Computed values

* amorphous In-Ga oxide (In:Ga = 3:1), O atom (bonded to 4 In at 2.08 to 2.42 Å), defect-free, quenched sample 3: LAK on r2SCAN geometries (remark: such values missed their lab check; a learned potential made the glass) ¹⁷O quadrupolar coupling constant C_Q -2.97 MHz